Task: estimate the DFT-HSE06 result for interstitial H near the interfaces of HfO<sub>2</sub> over SiO<sub>2</sub> on Si(001) (6.5 Å into the Si from interface 1, the upper (001) face of Si against SiO2, bonded to 2 Si at charge +1, bonded to 1 Si at charge -1) (remark: one site in one model).
Answer: M<sub>tot</sub> (spin) for charge state 0 1 μ_B, distance from the H atom to its nearest bonded neighbor, Si, in the 0 charge state 1.616 angstrom, Q(H) from IAO analysis, charge state 0 -0.11 e and highest Hirshfeld atomic spin density, on Si, q = 0 0.19 μ_B